Calculated properties

crystal; symmetry; system; theory; remark; result
NiSi; Pnma; Cu on Si's site; RPBE; not checked against measurements; "formation energy above that of the most favorable Cu site, at the Ni-rich extreme where the formation energy of a native defect falls to zero 0.00 eV; formation energy above that of the most favorable Cu site, at the Si-rich extreme where the formation energy of a native defect falls to zero 2.28 eV; formation energy relative to the most stable Cu site, at the midpoint of the chemical potential range 0.41 eV"
aqueous species C₃H₄N₂; -; "singlet, protonated at ring N; ligand, in any protonation state: pyrazole"; ωB97M-V/SMD//B3LYP-D4 with no outer waters; -; "HOMO energy level (E_HOMO) -9.419 eV; LUMO level (possibly a diffuse orbital) 1.356 eV; Gibbs energy of solvation in a continuum solvent -28.4 kJ mol⁻¹; dipole moment 3.29 D"
gas-phase dissociative electron attachment e⁻ + SiCpMe3 → SiCpMe2 + CH3⁻; -; -; r2SCAN-D4//ωB97X-D3(BJ); not checked against measurements; thermochemical onset at 0 K 3.73 eV
Hf₀.₅Zr₀.₅O₂ in the polar orthorhombic Pca2_1 phase; -; Hf₁₆Zr₁₆O₆₄ SQS supercell, one configuration, matched to the polar phase's (111) plane at -2% biaxial strain, own lowest-energy orientation; r2SCAN; not checked against measurements; ΔE vs. polar Pca21 film -0.4 meV per formula unit
amorphous Ru50Ta50; -; without spin, neighbours within 0.45 Å of the summed covalent radii; r2SCAN; a learned potential made the glass; "mean number of ruthenium atoms coordinating each Ru atom 4.97; mean Ru-Ta coordination number (Ta around central Ru) 7.19; mean Ta-Ru coordination number (Ru around central Ta) 7.19; mean number of tantalum atoms coordinating each Ta atom 6.87"
NH-covered Ni(111); -; 0.85 nm² surface supercell; rev-vdW-DF2; -; "φ (coverage 9.4 nm⁻²) 2.93 eV; mean net charge per adsorbate from Bader analysis, coverage 9.4 per nm² -0.63 e"
the reaction CH2C(CH)C(CH2)CH2* → CH2C(C)C(CH2)CH2* + H* on Al-terminated RuAl(100); -; -; optB88-vdW//rev-vdW-DF2; the same calculation in rev-vdW-DF2 missed its lab check; Ea from the adsorbed reactant 1.54 eV
Al₃O₃N glass; -; one Ar atom, passing through a ring of 5 Al, 1 N and 4 O at one periodic cell's bottleneck, centred 1.76 Å from the nearest atom of the undisturbed structure, closest contact 2.42 Å between Ar of the gas and O of the glass; r2SCAN+rVV10; "not checked against measurements; a learned potential made the glass; bonds of the glass change"; "activation energy for permeation, from the gas phase to the top of the easiest path through the glass 4.99 eV; migration barrier from the lowest-energy site to the highest saddle point on the most favorable path through the glass 3.45 eV; zero-point energy (ZPE) correction to the energy barrier for permeation 0.04 eV"
the gas-phase reaction SiF4 + NH3 → SiF3(NH2) + HF; -; -; transition-state theory on ωB97M-V//PBE0-D3(BJ); "not checked against measurements; the barrier from the reactants' complex may be much higher"; "log10 k_eff (s⁻¹) per molecule at 100 Pa co-reactant pressure and 200 °C -8.3; log10 k_eff (s⁻¹) per molecule at 100 Pa co-reactant pressure and 300 °C -6.3; log10 k_eff (s⁻¹) per molecule at 100 Pa co-reactant pressure and 400 °C -4.9"
free pair of neutral lithium and silicon atoms; -; lowest-lying state found, rV(r)/(Z_1Z_2) in atomic units; scalar-relativistic r2SCAN; not checked against measurements; "ratio of the interatomic potential to the unscreened nuclear Coulomb repulsion at 0.05 Å 0.719; ratio of the interatomic potential to the unscreened nuclear Coulomb repulsion at 0.07 Å 0.645; ratio of the interatomic potential to the unscreened nuclear Coulomb repulsion at 0.1 Å 0.552; ratio of the interatomic potential to the unscreened nuclear Coulomb repulsion at 0.125 Å 0.486; ratio of the interatomic potential to the unscreened nuclear Coulomb repulsion at 0.15 Å 0.431; ratio of the interatomic potential to the unscreened nuclear Coulomb repulsion at 0.2 Å 0.346"
a-InGaZnO₄ functionalized with OH at 6.9 groups/nm²; -; "F atom (bonded to Ga of the surface; accepting an H bond from O) of reacted NF3 (split into FNO (with O from the slab, with no bond to the surface), F (on Ga and Zn) and F (on Ga)), surface concentration Γ = 0.86 nm⁻²"; HSE06 ΔSCF on r2SCAN+rVV10 geometries; "its lab check passed, but had no case like this; one small patch, and a learned potential made the glass; the surface is metastable, as it has a lower form; other products may be lower"; binding energy Eb of the fluorine 1s level with respect to the vacuum level of the surface without adsorbates (calibrated to one measured line) 689.16 eV
NbAl₃ (niobium trialuminide); I4/mmm; (101) face, outer planes as cut: Al/Al/Al/Nb at depths of 0.0/0.9/1.8/2.6 Å, axes: 3.8 × 3.8 × 8.6 Å; RPBE//rev-vdW-DF2; not checked against measurements; work function φ 4.5 eV
Ru(0001) (clean surface); -; "reaction Hf(NMe2)4 → Hf(NMe2)3* + NMe2* (Hf(NMe2)4 = tetrakis(dimethylamido)hafnium) at a full inhibitor layer of benzaldehyde (bound by benzaldehyde → C7H5O* + ½ H2; 2.5 per nm²), less one molecule per cell,, 1.57 nm² slab cell, gas phase at 10 Pa"; transition-state theory on r2SCAN+rVV10; "not checked against measurements; the inhibitors move aside, over an unknown barrier; with estimated vibrations"; "log10 of net reaction events per site per second at 150 °C, disregarding competing reactions -10.9; log10 of net reaction events per site per second at 250 °C, disregarding competing reactions -10.1; log10 of net reaction events per site per second at 350 °C, disregarding competing reactions -9.5"
Ge (germanium); Fd-3m; γ-line for a rigid shift of 1/2[1-10] on the (111) plane, shuffle set, εxx = εyy = −2% with x and y in the slip plane; HSE06 on r2SCAN geometries; "not checked against measurements; the cell has little or no gap"; γ_usf, relaxed parallel as well as perpendicular to the slip plane 1457 mJ/m²
180° DW on (10-10) in wurtzite-type GaP; -; IDB* zigzag inversion domain boundary, -3% biaxial strain perpendicular to the c axis; r2SCAN; not checked against measurements; "domain-wall energy 297.1 mJ/m²; domain-wall migration barrier per unit area 612.1 mJ/m²; difference in polarization between the domains on either side of the wall 199.8 μC/cm2"
amorphous Ga2O3; -; "Ga atom (bonded to 5 O; 3.46 Å from the defect) at interstitial H (charge -1; as H on metal; nearest metals Ga at 1.5 Å, Ga at 2.3 Å, Ga at 3.0 Å, Ga at 3.4 Å and Ga at 3.5 Å)"; r2SCAN; "such values missed their lab check; a learned potential made the glass; usually not the lowest form at this charge; includes a lasting rearrangement of the glass"; "gallium-71 quadrupolar coupling C_Q 12.8 MHz; quadrupole asymmetry parameter η 0.75"
OH-terminated α-cristobalite SiO₂(101) bearing 4.9 single Si–OH groups per square nanometer; -; "C atom (in C9H24N3Zr; bonded to 3 H and C; one of 3 alike) of the adsorbed product of the step O-H* + Zr(NEtMe)4 → O-Zr(NEtMe)3* + HNEtMe, surface concentration Γ = 0.61 nm⁻²"; r2SCAN ΔSCF on r2SCAN+rVV10 geometries; "its lab check passed, but had no case like this; the product may have lower forms"; binding energy Eb of the carbon 1s level with respect to the vacuum level of the surface without adsorbates (calibrated to one measured line) 290.08 eV
surface reaction BF* + H* → HF* + B* on the Rh(211) surface; -; -; RPBE//rev-vdW-DF2; not checked against measurements; ΔE of reaction with adsorbates at infinite separation 1.36 eV
gas-phase dissociation Zn(OAc)⁺ → Zn + OAc⁺ (rearranged); -; -; ωB97M-V//ωB97X-D3(BJ); not checked against measurements; fragmentation energy at 0 K 1.75 eV
an isolated pair of neutral Mg and Hf atoms; -; lowest electronic state found, head-on collision, by centre-of-mass energy; scalar-relativistic Hartree-Fock; not checked against measurements; "minimum interatomic separation R_min in a collision at 300 eV 0.757 Å; minimum interatomic separation R_min in a collision at 1000 eV 0.536 Å; minimum interatomic separation R_min in a collision at 3000 eV 0.3693 Å"
aqueous cleavage of the Si-O bond of SiH2(OH)-OSiH3 (a cluster model of hydrogen silsesquioxane) by acid hydrolysis with H3O⁺; -; 3 additional explicit H₂O, etchant at 1 mol L⁻¹, associative reaction path; LC-ωPBE-D3(BJ)/SMD//B3LYP-D4; "this method missed its lab check; probably too high, as the hydronium must stay beside the bond"; "maximum Gibbs energy rise from the reactants or any minimum to a later transition state at 25 °C 79.2 kJ mol⁻¹; common logarithm of the transition-state theory (TST) rate per bond per second in 1 molar etchant at 25 °C -1.1"
non-crystalline In-Ga oxide of metal composition In:Ga = 1:5; -; Ga atom (bonded to 5 O at 1.92 to 2.03 Å), no defects, quench #1; r2SCAN with semicore states; "such values missed their lab check; a learned potential made the glass"; gallium-71 quadrupolar coupling C_Q 21.5 MHz
amorphous phase of In-Ga-Zn-O with 2:2:1 cation stoichiometry; -; Ga atom (bonded to 4 O at 1.81 to 1.88 Å) (the higher in coupling of 2 such), no defects, quench #6; LAK on r2SCAN geometries; "such values missed their lab check; a learned potential made the glass; the sign means little, as η is near 1"; gallium-71 quadrupolar coupling C_Q 14.3 MHz
Mo-on-Mo(321) thermal ALD (precursor: Mo(N(CH₃)₂)4, reactant: B₂H₆); -; doses: 10 Pa for 2 s then 100 Pa for 10 s, with 5 s purges; a mean-field microkinetic model on rev-vdW-DF2 (worse than guessing on published processes); "this model missed its lab check; every site acts as a step edge in the model; the model has no sink for the precursor's carbon, so any that stays limits growth; saturation is unsure, as dense layers rebuild the surface; no growth of Mo, with solid BN favoured; that may be false, as this functional puts deposition too far uphill"; net per-cycle Mo growth at 100 °C 0.00 atoms/nm²
H-free amorphous silicon oxycarbide with 9 at.% C (Si₄₂C₁₀O₆₄ model); -; one N2 molecule, passing through a ring of 6 Si, 1 C and 5 O at one periodic cell's bottleneck, centred 1.73 Å from the nearest atom of the undisturbed structure, closest contact 2.29 Å between N of the gas and O of the glass; r2SCAN+rVV10; "the glass is a bond-switching model; for the intact gas, which may also react with the glass"; "jump distance 8.2 Å; maximum displacement of any glass atom between the initial and final states of the hop 0.0 Å; Em of that single hop from its higher-energy site (coarser settings) 3.06 eV; diffusion barrier of that individual hop from its more stable site, with coarser settings 3.11 eV"
Cl substituting for Si at the Σ3 (111)[1-10] symmetric tilt boundary in fluorite NiSi₂; -; substitutional at the most compressed Si site, one solute per 0.88 nm²; r2SCAN; "not checked against measurements; the solute relaxes over 1 Å off that site"; solute binding energy relative to a substitutional site in bulk NiSi₂, negative if bound -0.22 eV
clean W(110) vs. amorphous SiO₂ with 4.1 OH/nm²; -; "initial uptake of tetraisopropoxohafnium after the inhibitor acetic acid (100 Pa; a full layer wherever it stays), p_precursor = 10 Pa"; transition-state theory on optB88-vdW//r2SCAN+rVV10 (no better than guessing on published processes); "r2SCAN+rVV10 missed its lab check on sticking probabilities; first steps on ideal surfaces, not a film's selectivity; one patch of a glass that a learned potential made; the slab has a lower form; this approach missed its lab check on selectivity; uptake on SiO2 is rough; uptake on W(110) is rough"; lg of the substrate-to-substrate uptake rate ratio, W(110) divided by SiO₂, T = 150 °C -49.2
free pair of neutral bromine and indium atoms; -; energies in the center-of-mass system, collision at zero impact parameter, lowest state found; scalar-relativistic Hartree-Fock; not checked against measurements; "minimum interatomic separation R_min in a collision at 1 eV 1.950 Å; minimum interatomic separation R_min in a collision at 3 eV 1.865 Å; minimum interatomic separation R_min in a collision at 10 eV 1.685 Å; minimum interatomic separation R_min in a collision at 30 eV 1.450 Å; minimum interatomic separation R_min in a collision at 100 eV 1.158 Å; minimum interatomic separation R_min in a collision at 300 eV 0.915 Å"
amorphous In-Ga-Zn oxide (In:Ga:Zn = 2:1:1); -; "In atom (bonded to 5 O and 1 H; to 6 O without the defect; 2.26 Å from the defect) at an O vacancy holding two H (charge +2; as one H on metal and a hydroxyl; the missing O was bonded to 4 In; nearest metals In at 2.0 Å, In at 2.3 Å, In at 2.4 Å, In at 2.7 Å and In at 3.6 Å)"; LAK on r2SCAN geometries; "such values missed their lab check, which had only other elements; a learned potential made the glass"; C_Q(¹¹⁵In) 301 MHz
Ag substituting for Ni at the Σ3 (112)[1-10] symmetric tilt grain boundary in CsCl-type NiAl; -; solute coverage 2.49 atoms/nm²; r2SCAN; -; "shortest Ag–Al interatomic distance 2.54 Å; shortest Ag–Ni interatomic distance 2.57 Å; Ag solute Bader net charge -1.39 e; extra boundary-normal displacement of the grains compared with the clean boundary (positive = expansion) 0.11 Å"
anatase titanium(IV) oxide; I4₁/amd; Co-on-Ti substitution, ground-state configuration in each charge state; DD-r2SCAN; not checked against measurements; "defect relaxation volume in charge state -2 at EF = E_VBM 3.8 Å³; ΔV_rel (q = -2, EF = EC) 4.3 Å³"
TiF₂ + O⁺ + 2e⁻ channel in the electron ionization of gas-phase TiOF₂; -; -; ωB97M-V//ωB97X-D3(BJ); not checked against measurements; thermochemical onset at 0 K 20.29 eV